Computed values

alpha-SeBr was studied in HSE06@PBE, where its calculated electronic band gap equals 1.57 eV.
Within HSE06, SrTiO3 (P63/mmc) is found to have a calculated electronic band gap of 3.22 eV. When SrTiO3 (perovskite, Pm-3m) is measured, the band gap is 3.25 eV (indirect).
GeAs2S2Te2 (Cm) (lattice fixed to that of GeSb2S2Te2) was studied in PBEsol (remark: doubtful: the gap is so narrow that the bands may be crossed or inverted), where its calculated electronic band gap equals 0.13 eV.
Sn2HfTiO6 (I4mm) was studied in PBEsol, where its calculated electronic band gap equals 1.41 eV.